Calculated properties

CsDySb2Te5 (Pnma) | hybrid DFT (HSE06) (remark: 4f levels left out) | computed band gap 1.2 eV
Al3Ga3Os5Ru4Si9 (P-1) | DFT (r2SCAN) | computed band gap 0.4 eV
PbBiTeI3 (P-4m2), (001) surface | r2SCAN+rVV10 | ionization potential 5.8 eV
TiCuGdLaO6 (P1) | r2SCAN+U | shear modulus 72 GPa | Young's modulus 184 GPa